Computed values

Within DD-PBE0 on HSE06 geometries, H_i–La_Hf in baddeleyite-type HfO2 (charge -1, spin 1/2, about C1 symmetry, nucleus: Hf with 7 O at 2.05 to 2.26 Å, 3.46 Å from the atom with the most spin) (remark: hardly checked against measurements for such a metal; this charge is never the stable one; the orbital term is left out, and may be large; the isotropic part lacks core polarization) is found to have an isotropic component of the ¹⁷⁷Hf hyperfine tensor of 12.4 MHz and a dipolar ¹⁷⁷Hf hyperfine coupling constant T (A∥ = a_iso + 2T) of -0.44 MHz.